Simulation summary

Formula & Symmetry & Functional & Remark & Result \\
\hline
HfZrO4 & I41md & r2SCAN & signs depend on the cell's orientation & electro-optical coefficient r51 -0.07 pm/V; electro-optical coefficient r33 -0.02 pm/V; electro-optical coefficient r13 0.00 pm/V \\
ZnInAlTe2Se2 & P1 & r2SCAN and r2SCAN+rVV10 & signs depend on the cell's orientation & electro-optical coefficient r13 0.51 pm/V; electro-optical coefficient r21 0.45 pm/V; electro-optical coefficient r62 0.36 pm/V; electro-optical coefficient r33 -0.23 pm/V; electro-optical coefficient r12 0.20 pm/V; electro-optical coefficient r61 0.15 pm/V \\
CaCO3 & P321 & r2SCAN & signs depend on the cell's orientation & electro-optical coefficient r11 -1.00 pm/V; electro-optical coefficient r41 0.83 pm/V \\
AlPS4 & P-42c & r2SCAN and r2SCAN+rVV10 & signs depend on the cell's orientation & electro-optical coefficient r41 -2.02 pm/V; electro-optical coefficient r63 -1.52 pm/V \\
Sr$_{2}$C$_{3}$ & Fdd2 & r2SCAN & signs depend on the cell's orientation & electro-optical coefficient r33 4.18 pm/V; electro-optical coefficient r42 2.66 pm/V; electro-optical coefficient r23 2.35 pm/V; electro-optical coefficient r13 1.75 pm/V; electro-optical coefficient r51 0.99 pm/V \\
HgZn$_{3}$Te$_{4}$ & Pmn2$_{1}$ & r2SCAN and r2SCAN+rVV10 & signs depend on the cell's orientation & electro-optical coefficient r33 -6.76 pm/V; electro-optical coefficient r13 3.36 pm/V; electro-optical coefficient r23 3.05 pm/V; electro-optical coefficient r51 3.00 pm/V; electro-optical coefficient r42 2.81 pm/V \\
Sr$_{2}$LaF$_{7}$ & P3m1 & r2SCAN & signs depend on the cell's orientation & electro-optical coefficient r22 -1.42 pm/V; electro-optical coefficient r33 -0.51 pm/V; electro-optical coefficient r13 -0.17 pm/V; electro-optical coefficient r51 0.14 pm/V \\
GePN$_{3}$ & P2$_{1}$ & r2SCAN & signs depend on the cell's orientation & electro-optical coefficient r41 0.32 pm/V; electro-optical coefficient r52 0.11 pm/V \\
Ag$_{2}$Al$_{2}$TeS$_{3}$ & C2 & r2SCAN & signs depend on the cell's orientation & electro-optical coefficient r32 2.29 pm/V; electro-optical coefficient r43 2.05 pm/V; electro-optical coefficient r52 1.76 pm/V; electro-optical coefficient r41 1.55 pm/V; electro-optical coefficient r63 1.47 pm/V; electro-optical coefficient r22 1.03 pm/V \\
BaAl$_{2}$GeS$_{6}$ & P1 & r2SCAN & signs depend on the cell's orientation & electro-optical coefficient r33 2.39 pm/V; electro-optical coefficient r22 2.16 pm/V; electro-optical coefficient r11 2.09 pm/V; electro-optical coefficient r43 -1.89 pm/V; electro-optical coefficient r21 -1.84 pm/V; electro-optical coefficient r62 -1.61 pm/V \\
Ti$_{3}$O$_{3}$N$_{2}$ & Cm & r2SCAN & signs depend on the cell's orientation & electro-optical coefficient r62 5.13 pm/V; electro-optical coefficient r11 4.23 pm/V; electro-optical coefficient r33 3.91 pm/V; electro-optical coefficient r53 -3.62 pm/V; electro-optical coefficient r23 3.01 pm/V; electro-optical coefficient r21 2.70 pm/V \\
MgPtO$_{3}$ & R3c & r2SCAN & signs depend on the cell's orientation & electro-optical coefficient r33 -1.84 pm/V; electro-optical coefficient r22 1.27 pm/V; electro-optical coefficient r51 0.61 pm/V; electro-optical coefficient r13 -0.05 pm/V \\